Crystal	Space group	Functional	Remark	Result
HfZrO4	Pmn21	HSE06	-	calculated bandgap energy 4.6 eV
BaMgZn	P4/nmm	r2SCAN	doubtful	phonon-limited electrical resistivity ρ_c at 300 K 145.7 uOhm cm